Computed values

r²SCAN shifted to the HSE06 gap gives NdDy₃S₆ (P2₁/m) (remark: 4f levels left out) a theoretical absorption threshold measured from the band-gap energy of 0.64 eV, an optical absorption edge at 10 μm⁻¹ (direct transitions only) of 3.76 eV, a direct absorption coefficient at 589 nm of 0.043 per μm and a maximum theoretical PV efficiency for a 0.5-micrometer-thick absorber (direct absorption only) of 10.3 %.

DFT-r2SCAN predicts that LiPt₇ (Fm3̄m) has an incompressibility of 242 GPa.

DFT-r2SCAN predicts that NaIO3 (P63) has a r2SCAN band gap without spin-orbit coupling of 4.50 eV.

r²SCAN+rVV10 predicts that Cs₃BaCd₂Cl₉ (P3̄m1) has an energy separation between the two highest valence bands of 0.00 eV.